DFT results

DFT-r2SCAN gives the (100) facet of beta-Ca3Al2N4 an ionization potential of 2.11 eV.